First-principles data

Task: estimate the DFT-r2SCAN result for Sc6Rh7Ga16 (Fm-3m).
Answer: Rh–Ga nearest-neighbor distance 2.52 angstrom and Sc–Ga nearest-neighbor distance 2.83 angstrom

Q: What does DFT-r2SCAN give for ScFePt<sub>2</sub> (P4/mmm, #123)?
A: The Fe–Pt nearest-neighbor distance is 2.76 angstrom and the Sc–Pt nearest-neighbor distance is 2.76 angstrom.

Task: estimate the r²SCAN+rVV10 result for CuAsSe<sub>2</sub> (Cm, #8).
Answer: Cu–Se nearest-neighbor distance 2.31 angstrom and As–Se nearest-neighbor distance 2.36 angstrom

Task: estimate the DFT-r2SCAN result for VMnRu<sub>4</sub>Si<sub>2</sub> (R-3m, #166).
Answer: V–Ru nearest-neighbor distance 2.50 angstrom, Ru–Si nearest-neighbor distance 2.52 angstrom and Mn–Ru nearest-neighbor distance 2.57 angstrom